Simulation summary

According to harmonic transition-state theory on RPBE//rev-vdW-DF2, the reaction Ti(CH3CH(CH3)O)4* + H* → Ti(CH3CH(CH3)O)3* + CH3CH(CH3)OH* on Si/Ti-terminated C54-TiSi2(131) (axes a < b < c) (remark: the saddle is only one stage's, and another may be higher; DFT didn't follow the whole path) has a log10 of the forward rate constant in s⁻¹ (200 °C, per site at unit coverages) of -2.1, a log10 of the forward rate constant in s⁻¹ (300 °C, per site at unit coverages) of 0.6, a log10 of the forward rate constant in s⁻¹ (400 °C, per site at unit coverages) of 2.5 and a log10 of the backward rate constant in s⁻¹ (300 °C, per site at unit coverages) of -10.4.

At the harmonic transition-state theory on r²SCAN+rVV10//rev-vdW-DF2 level, the reaction WCp2* → W(Cp)* + (Cp)* on W(110) (remark: the same calculation in rev-vdW-DF2 missed its lab check on barriers; an adsorbate's ring lies on the surface, and has nearly left its metal) shows a log10 of the forward rate constant in s⁻¹ (200 °C) of 1.9, a log10 of the forward rate constant in s⁻¹ (300 °C) of 3.9 and a log10 of the forward rate constant in s⁻¹ (400 °C) of 5.3.

According to harmonic transition-state theory on r²SCAN+rVV10//rev-vdW-DF2, Ta(NH2)I5* → Ta(NH)I5* + H* on the N-terminated ε-TaN(10-11) surface (remark: the same calculation in rev-vdW-DF2 missed its lab check on barriers; only an estimate, as no saddle converged) has a log10 of the forward rate constant in s⁻¹ (200 °C) of 9.8, a log10 of the forward rate constant in s⁻¹ (300 °C) of 10.3 and a log10 of the forward rate constant in s⁻¹ (400 °C) of 10.6.

According to harmonic transition-state theory on r²SCAN+rVV10//rev-vdW-DF2, the reaction Al(N(CH3)2)2(Me-amd)* → Al(N(CH3)2)(Me-amd)* + N(CH3)2* on Al-terminated Ni2Al3(10-11) (Me-amd: N,N'-dimethylacetamidinate) (remark: the same calculation in rev-vdW-DF2 missed its lab check on barriers; the barrier may be far too high, as the path may not begin at the reactant's lowest pose) has a log10 of the forward rate constant in s⁻¹ (200 °C) of 5.3, a log10 of the forward rate constant in s⁻¹ (300 °C) of 7.1, a log10 of the forward rate constant in s⁻¹ (400 °C) of 8.3, a log10 of the backward rate constant in s⁻¹ (300 °C, per site at unit coverages) of 3.2 and a log10 of the reaction probability per collision from the gas (300 °C) of 0.0.

According to harmonic transition-state theory on optB88-vdW//rev-vdW-DF2, the reaction MoCp2Cl2* → MoCp2Cl* + Cl* on Mo(110) precovered with 3.4 C2H5 per nm² (supercell area of 1.75 nm²) (remark: the same calculation in rev-vdW-DF2 missed its lab check on clean surfaces' barriers; an adsorbed state may be short-lived; it may split as it lands; may be too fast, as any rise to the separated fragments isn't counted) has a log10 of the forward rate constant in s⁻¹ (200 °C) of 8.6, a log10 of the forward rate constant in s⁻¹ (300 °C) of 9.2 and a log10 of the forward rate constant in s⁻¹ (400 °C) of 9.7.

At the harmonic transition-state theory on r²SCAN+rVV10//rev-vdW-DF2 level, the reaction Ir(CH2CHCH2)(CO)3* → Ir(CH2CHCH)(CO)3* + H* on Ir(111) precovered with 3.1 CH2CHCH2 per nm² (1.61 nm² cell) (remark: the same calculation in rev-vdW-DF2 missed its lab check on clean surfaces' barriers; a bond is so stretched that an adsorbate may be little more than its pieces; a ligand is bound by another atom than usual; the barrier may be far too high, as the path may not begin at the reactant's lowest pose; may be too fast, as any rise to the separated fragments isn't counted) shows a log10 of the forward rate constant in s⁻¹ (200 °C) of 7.1, a log10 of the forward rate constant in s⁻¹ (300 °C) of 8.3 and a log10 of the forward rate constant in s⁻¹ (400 °C) of 9.1.

According to harmonic transition-state theory on r²SCAN+rVV10//rev-vdW-DF2, the surface reaction CH3OH(ads) → CH3(ads) + OH(ads) on CH2CHCH2-covered Ru(0001) (2.9 CH2CHCH2 per nm²) (supercell area of 1.02 nm²) (remark: the same calculation in rev-vdW-DF2 missed its lab check on clean surfaces' barriers; the program warned about an electronic state; a lower path, on which other bonds change too, may exist) has a log10 of the forward rate constant in s⁻¹ (200 °C) of -3.3, a log10 of the forward rate constant in s⁻¹ (300 °C) of -0.6, a log10 of the forward rate constant in s⁻¹ (400 °C) of 1.3, a log10 of the backward rate constant in s⁻¹ (300 °C, per site at unit coverages) of -10.5 and a log10 of the reaction probability per collision from the gas (300 °C, if the layer doesn't block it) of -10.2.

At the harmonic transition-state theory on RPBE//rev-vdW-DF2 level, bond cleavage in Al(CH3)2Cl* yielding Al(CH3)Cl* and CH3* on the Al-terminated θ-CuAl2(001) facet with a pre-existing I adlayer of 6.8 atoms per nm² (supercell area of 1.46 nm²) (remark: the saddle has no imaginary mode on a rigid slab; the surface itself rearranges; the layer rearranges into a higher form than its reference, and a lower one may exist; may be too fast, as any rise to the separated fragments isn't counted) shows a log10 of the forward rate constant in s⁻¹ (200 °C) of -13.8, a log10 of the forward rate constant in s⁻¹ (300 °C) of -9.6, a log10 of the forward rate constant in s⁻¹ (400 °C) of -6.6 and a log10 of the reaction probability per collision from the gas (300 °C, if the layer doesn't block it) of -27.6.

At the harmonic transition-state theory on rev-vdW-DF2 level, the reaction Co(CO)3(NO)* → Co(CO)3* + NO* on Si-terminated CoSi2(111) precovered with 5.4 N per nm² (1.12 nm² cell) (remark: this method missed its lab check on clean surfaces' barriers; the surface itself rearranges; the layer rearranges into a higher form than its reference, and a lower one may exist; the layer has a lower arrangement that the search missed; the barrier may be too high, as the path starts above the reactants' lowest state; the saddle has no imaginary mode on a rigid slab; may include a further rebuilding of the surface; the layer is metastable) shows a log10 of the forward rate constant in s⁻¹ (200 °C) of 5.5, a log10 of the forward rate constant in s⁻¹ (300 °C) of 6.6 and a log10 of the forward rate constant in s⁻¹ (400 °C) of 7.4.

At the harmonic transition-state theory on optB88-vdW//rev-vdW-DF2 level, the reaction Pt(CH3)3(Cp)* → Pt(CH2)(CH3)2(Cp)* + H* on Si-terminated PtSi(011) (axes b < a < c) precovered with 5.7 I per nm² (1.58 nm² cell) (remark: the same calculation in rev-vdW-DF2 missed its lab check on clean surfaces' barriers; the surface itself rearranges; may be too fast, as any rise to the separated fragments isn't counted) shows a log10 of the forward rate constant in s⁻¹ (200 °C) of -13.1, a log10 of the forward rate constant in s⁻¹ (300 °C) of -8.9 and a log10 of the forward rate constant in s⁻¹ (400 °C) of -5.8.

According to harmonic transition-state theory on rev-vdW-DF2, the reaction NiCp(NO)* → Ni(cyclo[CCHCHCHCH])(NO)* + H* on Ni/Si-terminated NiSi(111) precovered with 7.8 Ni per nm² (supercell area of 1.16 nm²) (remark: this method missed its lab check on clean surfaces' barriers; may be too fast, as any rise to the separated fragments isn't counted) has a log10 of the forward rate constant in s⁻¹ (200 °C) of 5.8, a log10 of the forward rate constant in s⁻¹ (300 °C) of 7.0, a log10 of the forward rate constant in s⁻¹ (400 °C) of 7.8 and a log10 of the reaction probability per collision from the gas (300 °C) of 0.0.

At the harmonic transition-state theory on r²SCAN+rVV10//rev-vdW-DF2 level, HCOOH(a) → HCOO(a) + H(a) on Rh(111) precovered with 1.3 hexafluoroacetylacetonato ligands/nm² (1.57 nm² cell, hfac: hexafluoroacetylacetonate) (remark: the same calculation in rev-vdW-DF2 missed its lab check on clean surfaces' barriers; the slab's lower magnetic state isn't used) shows a log10 of the forward rate constant in s⁻¹ (200 °C) of 9.8, a log10 of the forward rate constant in s⁻¹ (300 °C) of 10.4, a log10 of the forward rate constant in s⁻¹ (400 °C) of 10.8 and a log10 of the backward rate constant in s⁻¹ (300 °C, per site at unit coverages) of 3.9.

According to harmonic transition-state theory on optB88-vdW//rev-vdW-DF2, AlBrI2* dissociation to AlBrI* + I* on the (110) face of Al-terminated D0₂₃ (ZrAl3-type) ZrAl3 (remark: the same calculation in rev-vdW-DF2 missed its lab check on barriers; the saddle is mainly another motion than the bond's breaking) has a log10 of the forward rate constant in s⁻¹ (200 °C) of 12.1, a log10 of the forward rate constant in s⁻¹ (300 °C) of 12.1, a log10 of the forward rate constant in s⁻¹ (400 °C) of 12.1, a log10 of the backward rate constant in s⁻¹ (300 °C, per site at unit coverages) of 10.4 and a log10 of the reaction probability per collision from the gas (300 °C) of 0.0.

At the harmonic transition-state theory on rev-vdW-DF2 level, the reaction SiH3CH3* → CH3* + SiH3* on Si-terminated tetragonal MoSi2(112) precovered with 12.1 O per nm² (1.24 nm² cell) (remark: this method missed its lab check on clean surfaces' barriers; the surface itself rearranges; the layer has a lower arrangement that the search missed; may include a further rebuilding of the surface; only an estimate, as no saddle converged) shows a log10 of the forward rate constant in s⁻¹ (200 °C) of -3.4, a log10 of the forward rate constant in s⁻¹ (300 °C) of -1.0 and a log10 of the forward rate constant in s⁻¹ (400 °C) of 0.7.

At the harmonic transition-state theory on r²SCAN+rVV10//rev-vdW-DF2 level, the reaction SiF3N(CH3)2* → N(CH3)2* + SiF3* on Si/Ti-terminated Ti5Si3(0001) (remark: the same calculation in rev-vdW-DF2 missed its lab check on barriers; run without spin, with rev-vdW-DF2's change with spin added; the program warned about an electronic state) shows a log10 of the forward rate constant in s⁻¹ (200 °C) of 6.4, a log10 of the forward rate constant in s⁻¹ (300 °C) of 7.6, a log10 of the forward rate constant in s⁻¹ (400 °C) of 8.5, a log10 of the backward rate constant in s⁻¹ (300 °C, per site at unit coverages) of 1.3 and a log10 of the reaction probability per collision from the gas (300 °C) of 0.0.

At the harmonic transition-state theory on RPBE//rev-vdW-DF2 level, the loss of one H atom from adsorbed Hf(NH)F2 to the Hf/N-terminated HfN(100) surface, leaving HfNF2* and H* (remark: the barrier may be too low, as DFT didn't follow the whole path) shows a log10 of the forward rate constant in s⁻¹ (200 °C) of -0.6, a log10 of the forward rate constant in s⁻¹ (300 °C) of 1.6, a log10 of the forward rate constant in s⁻¹ (400 °C) of 3.2 and a log10 of the backward rate constant in s⁻¹ (300 °C, per site at unit coverages) of 4.1.

According to harmonic transition-state theory on r²SCAN+rVV10//rev-vdW-DF2, the reaction Ni(tmeda)Cl2* → Ni(CH3N(CH3)CH2CHN(CH3)CH3)Cl2* + H* on Al/Ni-terminated NiAl(110) precovered with 7.3 CH3 per nm² (1.64 nm² cell, tmeda: tetramethylethylenediamine) (remark: the same calculation in rev-vdW-DF2 missed its lab check on clean surfaces' barriers; may be too fast, as any rise to the separated fragments isn't counted; may be bound too weakly, as this method favours another spin) has a log10 of the forward rate constant in s⁻¹ (200 °C) of -18.9, a log10 of the forward rate constant in s⁻¹ (300 °C) of -13.2, a log10 of the forward rate constant in s⁻¹ (400 °C) of -9.2 and a log10 of the reaction probability per collision from the gas (300 °C, if the layer doesn't block it) of -22.1.

According to harmonic transition-state theory on optB88-vdW//rev-vdW-DF2, dissociation of adsorbed SiCl4 into adsorbed SiCl3 and adsorbed Cl on Ni-terminated δ-Ni2Si(100), axes ordered b < a < c, at a CH2CHCH2 precoverage of 2.9 nm⁻² (supercell area of 1.05 nm²) (remark: the same calculation in rev-vdW-DF2 missed its lab check on clean surfaces' barriers; the layer rearranges into a higher form than its reference, and a lower one may exist; may be too fast, as any rise to the separated fragments isn't counted) has a log10 of the forward rate constant in s⁻¹ (200 °C) of 1.0, a log10 of the forward rate constant in s⁻¹ (300 °C) of 2.9, a log10 of the forward rate constant in s⁻¹ (400 °C) of 4.2 and a log10 of the reaction probability per collision from the gas (300 °C, if the layer doesn't block it) of -7.5.

At the harmonic transition-state theory on optB88-vdW//rev-vdW-DF2 level, the reaction Al(N(CH3)2)Cl* → Al(N(CH3)2)* + Cl* on Al/Cu-terminated η2-CuAl(001) (axes b < c < a) (remark: the same calculation in rev-vdW-DF2 missed its lab check on barriers) shows a log10 of the forward rate constant in s⁻¹ (200 °C) of 5.4, a log10 of the forward rate constant in s⁻¹ (300 °C) of 6.6, a log10 of the forward rate constant in s⁻¹ (400 °C) of 7.5 and a log10 of the backward rate constant in s⁻¹ (300 °C, per site at unit coverages) of 8.3.

At the harmonic transition-state theory on rev-vdW-DF2 level, SiH2I2* → SiHI2* + H* on Cl-precovered, Si-terminated tetragonal WSi2(112) (8.0 Cl/nm²) (supercell area of 1.24 nm²) (remark: this method missed its lab check on clean surfaces' barriers; the surface itself rearranges; the layer rearranges into a lower form than its reference; the layer has a lower arrangement that the search missed; counts from the reactant's rearranged layer; the top may be too high, as its layer is in a higher form than the reactant's; may include a further rebuilding of the surface; no saddle was found on the path) shows a log10 of the forward rate constant in s⁻¹ (200 °C) of -0.1, a log10 of the forward rate constant in s⁻¹ (300 °C) of 2.4 and a log10 of the forward rate constant in s⁻¹ (400 °C) of 4.1.

According to harmonic transition-state theory on optB88-vdW//rev-vdW-DF2, MoI2(a) + H(a) → MoI(a) + HI(a) on Mo5Si3(110) (Si-terminated) (remark: the same calculation in rev-vdW-DF2 missed its lab check on barriers; the path's real top is probably higher; only an estimate, as no saddle converged) has a log10 of the forward rate constant in s⁻¹ (200 °C, per site at unit coverages) of -15.0, a log10 of the forward rate constant in s⁻¹ (300 °C, per site at unit coverages) of -10.0, a log10 of the forward rate constant in s⁻¹ (400 °C, per site at unit coverages) of -6.4 and a log10 of the backward rate constant in s⁻¹ (300 °C, per site at unit coverages) of 12.1.

At the harmonic transition-state theory on r²SCAN+rVV10//rev-vdW-DF2 level, the reaction RuCl2(CO)3* → RuCl2(CO)2* + CO* on Ru/Si-terminated CsCl-type RuSi(110) precovered with 6.2 CH3 per nm² (supercell area of 0.97 nm²) (remark: the same calculation in rev-vdW-DF2 missed its lab check on clean surfaces' barriers; the surface itself rearranges; the layer rearranges into a higher form than its reference, and a lower one may exist; an adsorbed state may be short-lived; may be too fast, as any rise to the separated fragments isn't counted) shows a log10 of the forward rate constant in s⁻¹ (200 °C) of 9.7, a log10 of the forward rate constant in s⁻¹ (300 °C) of 10.2 and a log10 of the forward rate constant in s⁻¹ (400 °C) of 10.6.

At the harmonic transition-state theory on RPBE//rev-vdW-DF2 level, CF3(ads) → CF2(ads) + F(ads) on the Pt(111) surface shows a log10 of the forward rate constant in s⁻¹ (200 °C) of 3.2, a log10 of the forward rate constant in s⁻¹ (300 °C) of 4.9, a log10 of the forward rate constant in s⁻¹ (400 °C) of 6.1 and a log10 of the backward rate constant in s⁻¹ (300 °C, per site at unit coverages) of 11.1.

According to harmonic transition-state theory on rev-vdW-DF2, the reaction Sc(Me-amd)2* → Sc(Me-amd)* + Me-amd* on Sc/Si-terminated ScSi(010) (axes c < a < b) (Me-amd: N,N'-dimethylacetamidinate) (remark: this method missed its lab check on barriers; the saddle has no imaginary mode on a rigid slab; the barrier may be too low, as DFT didn't follow the whole path; the saddle is mainly another motion than the bond's breaking) has a log10 of the forward rate constant in s⁻¹ (200 °C) of -14.0, a log10 of the forward rate constant in s⁻¹ (300 °C) of -9.4, a log10 of the forward rate constant in s⁻¹ (400 °C) of -6.1 and a log10 of the backward rate constant in s⁻¹ (300 °C, per site at unit coverages) of 1.2.

According to harmonic transition-state theory on RPBE//rev-vdW-DF2, CCHCHCHCCC* dissociation into CCHCHCHC* and C2* on the Al/Ru-terminated RuAl(110) surface has a log10 of the forward rate constant in s⁻¹ (200 °C) of 5.7, a log10 of the forward rate constant in s⁻¹ (300 °C) of 6.9, a log10 of the forward rate constant in s⁻¹ (400 °C) of 7.9 and a log10 of the backward rate constant in s⁻¹ (300 °C, per site at unit coverages) of 5.6.

At the harmonic transition-state theory on r²SCAN+rVV10//rev-vdW-DF2 level, the reaction Co(tmeda)Cl2* → Co(tmeda)Cl* + Cl* on Co/Si-terminated CoSi(100) precovered with 2.6 N(CH3)2 per nm² (1.56 nm² cell, tmeda: tetramethylethylenediamine) (remark: the same calculation in rev-vdW-DF2 missed its lab check on clean surfaces' barriers; the energy of spin polarization is rev-vdW-DF2's; an adsorbed state may be short-lived; no saddle was found on the path; the slab's lower magnetic state isn't used; may be too fast, as any rise to the separated fragments isn't counted) shows a log10 of the forward rate constant in s⁻¹ (200 °C) of 12.9, a log10 of the forward rate constant in s⁻¹ (300 °C) of 13.1 and a log10 of the forward rate constant in s⁻¹ (400 °C) of 13.1.

At the harmonic transition-state theory on rev-vdW-DF2 level, the reaction Ta(CH3)3Cl2* → Ta(CH3)3Cl* + Cl* on Si-terminated TaSi2(10-12) precovered with 7.9 Cl per nm² (1.53 nm² cell) (remark: this method missed its lab check on clean surfaces' barriers; the surface itself rearranges; the layer rearranges into a lower form than its reference; the layer has a lower arrangement that the search missed; counts from the reactant's rearranged layer; the top may be too high, as its layer is in a higher form than the reactant's; may include a further rebuilding of the surface; no saddle was found on the path; may be too fast, as any rise to the separated fragments isn't counted) shows a log10 of the forward rate constant in s⁻¹ (200 °C) of 2.2, a log10 of the forward rate constant in s⁻¹ (300 °C) of 4.5 and a log10 of the forward rate constant in s⁻¹ (400 °C) of 6.0.

According to harmonic transition-state theory on RPBE//rev-vdW-DF2, the reaction HfCpCl3* + H* → HfCpCl2* + HCl* on Si-terminated HfSi(210) (axes b < c < a) (remark: a reactant or product has no intact minimum) has a log10 of the forward rate constant in s⁻¹ (200 °C, per site at unit coverages) of -1.8, a log10 of the forward rate constant in s⁻¹ (300 °C, per site at unit coverages) of 1.0 and a log10 of the forward rate constant in s⁻¹ (400 °C, per site at unit coverages) of 3.0.